formula & symmetry & functional & volume per atom [Å^3/atom] \\
\hline
Ni2CuGa & P4/mmm & DFT-r2SCAN & 11 \\